{"formula": "GeS4Sn", "sg": "P-3m1, trigonal", "case": "under +2.25% shear between [11-20] and [0001]", "xc": "rev-vdW-DF2", "avg. NN distance rNN [Å]": 2.511, "min. S–1NN distance [Å]": 2.465, "maximum first-shell bond length around sulfur [Å]": 2.565}
{"formula": "WTe2 (tungsten(IV) telluride)", "case": "atomically thin sheet, strained +1.5% along both in-plane axes", "xc": "GGA-PBEsol", "avg. NN distance rNN [Å]": 2.735, "vertical height h between the lowest and highest atoms [Å]": 4.121, "min. W–1NN distance [Å]": 2.694, "maximum first-shell bond length around tungsten [Å]": 2.858}
{"formula": "Fe2PSbSe6", "case": "atomically thin sheet, strained +6% along both in-plane axes", "xc": "GGA-PBEsol", "avg. NN distance rNN [Å]": 2.369, "vertical height h between the lowest and highest atoms [Å]": 3.090, "min. Sb–1NN distance [Å]": 2.544, "maximum first-shell bond length around antimony [Å]": 2.800}
{"formula": "melonite (nickel ditelluride)", "case": "-3% strain along [0001], no Poisson relaxation", "xc": "PBE+D3(BJ)", "avg. NN distance rNN [Å]": 2.564, "min. Te–1NN distance [Å]": 2.564, "maximum first-shell bond length around tellurium [Å]": 2.564}
{"formula": "GeN8Si3Sn2", "sg": "Pm, monoclinic", "case": "+3.6% (001) biaxial strain, out-of-plane dimension fixed", "xc": "GGA-PBEsol", "avg. NN distance rNN [Å]": 1.820, "min. Sn–1NN distance [Å]": 1.987, "maximum first-shell bond length around tin [Å]": 2.075}
{"formula": "CoSbZr", "sg": "F-43m, cubic", "case": "in the ZrCoBi lattice", "xc": "GGA-PBE", "avg. NN distance rNN [Å]": 2.692, "⟨d⟩ from the Sb site to its 4 NNs [Å]": 2.692}
{"formula": "CuIn5Se8", "sg": "P-42m, tetragonal", "case": "+2% (001) biaxial strain, out-of-plane dimension fixed", "xc": "GGA-PBEsol", "avg. NN distance rNN [Å]": 2.537, "min. Cu–1NN distance [Å]": 2.422, "maximum first-shell bond length around copper [Å]": 2.422}
{"formula": "PtAgCu2", "sg": "P2", "case": "on the lattice of NiAgCu2", "xc": "GGA-PBEsol", "avg. NN distance rNN [Å]": 2.560, "⟨d⟩ from the Pt site to its 12 NNs [Å]": 2.614}
{"formula": "S4SnZr", "case": "atomically thin sheet, in the ZrSnSe4 lattice", "xc": "GGA-PBEsol", "avg. NN distance rNN [Å]": 2.563, "vertical height h between the lowest and highest atoms [Å]": 2.807, "⟨d⟩ from the S site to its 3 NNs [Å]": 2.593}
{"formula": "NbO6Sr2Ti", "sg": "P4/mmm, tetragonal", "case": "under +1.5% shear between [110] and [001]", "xc": "GGA-PBE", "avg. NN distance rNN [Å]": 2.145, "min. Sr–1NN distance [Å]": 2.732, "maximum first-shell bond length around strontium [Å]": 2.941}
{"formula": "LiMgPt6", "sg": "P4/mmm, tetragonal", "case": "in the LiPt6Zn lattice", "xc": "GGA-PBEsol", "avg. NN distance rNN [Å]": 2.698, "⟨d⟩ from the Mg site to its 12 NNs [Å]": 2.742}
{"formula": "BaO6SrZr2", "sg": "Amm2, orthorhombic", "case": "+2.4% (100) biaxial strain, out-of-plane dimension fixed", "xc": "GGA-PBE", "avg. NN distance rNN [Å]": 2.224, "min. O–1NN distance [Å]": 2.082, "maximum first-shell bond length around oxygen [Å]": 2.232}
{"formula": "AuCdPb8", "sg": "C222, orthorhombic", "case": "in the AuCdSn8 lattice", "xc": "GGA-PBEsol", "avg. NN distance rNN [Å]": 2.870, "⟨d⟩ from the Pb site to its 4 NNs [Å]": 2.985}
{"formula": "AlN4ScY2", "sg": "R3m, rhombohedral", "case": "under +4.5% shear between [1-100] and [11-20]", "xc": "GGA-PBEsol", "avg. NN distance rNN [Å]": 2.231, "min. Al–1NN distance [Å]": 2.106, "maximum first-shell bond length around aluminum [Å]": 2.281}
{"formula": "MoTe4Ti", "sg": "P-6m2, hexagonal", "case": "+3% (0001) biaxial strain, out-of-plane dimension fixed", "xc": "rev-vdW-DF2", "avg. NN distance rNN [Å]": 2.789, "min. Mo–1NN distance [Å]": 2.781, "maximum first-shell bond length around molybdenum [Å]": 2.781}
{"formula": "PtSe2Te2V", "sg": "P3m1, trigonal", "case": "in the TaPtSe2Te2 lattice", "xc": "rev-vdW-DF2", "avg. NN distance rNN [Å]": 2.597, "⟨d⟩ from the V site to its 6 NNs [Å]": 2.651}
{"formula": "Cs2PNO6", "sg": "Pm", "case": "+2% biaxial strain in the (100) plane, other dimensions held", "xc": "GGA-PBEsol", "avg. NN distance rNN [Å]": 1.709, "min. Cs–1NN distance [Å]": 3.022, "maximum first-shell bond length around cesium [Å]": 3.719}
{"formula": "AlFe2Mn", "sg": "I4/mmm, tetragonal", "case": "+2% (100) biaxial strain, out-of-plane dimension fixed", "xc": "GGA-PBEsol", "avg. NN distance rNN [Å]": 2.438, "min. Mn–1NN distance [Å]": 2.437, "maximum first-shell bond length around manganese [Å]": 2.474}
{"formula": "GeSiCS", "case": "sheet", "xc": "GGA-PBEsol", "avg. NN distance rNN [Å]": 1.964, "vertical height h between the lowest and highest atoms [Å]": 3.814, "a-axis length [Å]": 3.304, "⟨d⟩ from the Ge site to its 3 NNs [Å]": 2.085}
{"formula": "As3Ga8P5", "sg": "Pm, monoclinic", "case": "+1.5% (100) biaxial strain, out-of-plane dimension fixed", "xc": "GGA-PBE", "avg. NN distance rNN [Å]": 2.420, "min. As–1NN distance [Å]": 2.472, "maximum first-shell bond length around arsenic [Å]": 2.509}
{"formula": "Li3N-type trisodium nitride", "case": "under +3.38% shear between [0001] and [1-100]", "xc": "GGA-PBEsol", "avg. NN distance rNN [Å]": 2.458, "min. N–1NN distance [Å]": 2.359, "maximum first-shell bond length around nitrogen [Å]": 2.558}
{"formula": "CdMgS4Zn2", "sg": "P3m1, trigonal", "case": "+1% (0001) biaxial strain, out-of-plane dimension fixed", "xc": "GGA-PBEsol", "avg. NN distance rNN [Å]": 2.387, "min. S–1NN distance [Å]": 2.329, "maximum first-shell bond length around sulfur [Å]": 2.528}
{"formula": "Se3TeW2", "sg": "Imm2, orthorhombic", "case": "-1.5% (010) biaxial strain, out-of-plane dimension fixed", "xc": "PBE+D3(BJ)", "avg. NN distance rNN [Å]": 2.559, "min. Se–1NN distance [Å]": 2.524, "maximum first-shell bond length around selenium [Å]": 2.538}
{"formula": "ZrTe2", "case": "sheet, -0.5% uniaxial strain along a shortest lattice vector", "xc": "GGA-PBEsol", "avg. NN distance rNN [Å]": 2.875, "vertical height h between the lowest and highest atoms [Å]": 3.637, "min. Te–1NN distance [Å]": 2.875, "maximum first-shell bond length around tellurium [Å]": 2.878, "in-plane transverse strain [%]": 0.117}
{"formula": "C2SiTi", "sg": "P63mc, hexagonal", "case": "under +2.25% shear between [1-100] and [0001]", "xc": "GGA-PBE", "avg. NN distance rNN [Å]": 1.923, "min. C–1NN distance [Å]": 1.885, "maximum first-shell bond length around carbon [Å]": 2.122}
{"formula": "Ba2O6SnTi", "sg": "P4/mmm, tetragonal", "case": "in the Pb2SnTiO6 lattice", "xc": "GGA-PBEsol", "avg. NN distance rNN [Å]": 2.149, "average distance from the Ba site to the atoms in its nearest-neighbour shell [Å]": 2.834}
{"formula": "RbAuSe", "sg": "Cmcm", "case": "+4.5% biaxial strain in the (001) plane, other dimensions held", "xc": "GGA-PBEsol", "avg. NN distance rNN [Å]": 2.787, "min. Rb–1NN distance [Å]": 3.512, "maximum first-shell bond length around rubidium [Å]": 4.268}
{"formula": "Li4Cl3Br", "sg": "C2/m", "case": "+3% biaxial strain in the (001) plane, other dimensions held", "xc": "GGA-PBEsol", "avg. NN distance rNN [Å]": 2.551, "min. Br–1NN distance [Å]": 2.656, "maximum first-shell bond length around bromine [Å]": 2.716}
{"formula": "Sr2FeNiO6", "sg": "P4/mmm", "case": "+3.38% shear strain between [001] and [100]", "xc": "GGA-PBE", "avg. NN distance rNN [Å]": 2.051, "min. Ni–1NN distance [Å]": 1.927, "maximum first-shell bond length around nickel [Å]": 1.943}
{"formula": "GaPTa", "sg": "P-62m, hexagonal", "case": "+1.5% strain along [0001], no Poisson relaxation", "xc": "GGA-PBEsol", "avg. NN distance rNN [Å]": 2.590, "min. P–1NN distance [Å]": 2.527, "maximum first-shell bond length around phosphorus [Å]": 2.726}
{"formula": "HfO8Zr3", "sg": "P-4m2, tetragonal", "case": "under +4.5% shear between [001] and [110]", "xc": "GGA-PBEsol", "avg. NN distance rNN [Å]": 2.067, "min. O–1NN distance [Å]": 2.057, "maximum first-shell bond length around oxygen [Å]": 2.075}
{"formula": "ZrTiSn2S8", "case": "sheet, -1.5% biaxial strain in its plane", "xc": "GGA-PBE", "avg. NN distance rNN [Å]": 2.500, "vertical height h between the lowest and highest atoms [Å]": 3.022, "min. S–1NN distance [Å]": 2.448, "maximum first-shell bond length around sulfur [Å]": 2.623}